DFT results

At the DFT (r2SCAN) level, a Sr dopant on a Ba site in Ba6HfO8 [Fm-3m] (substituted fraction x = 1/12) shows a substitution energy of -0.23 eV.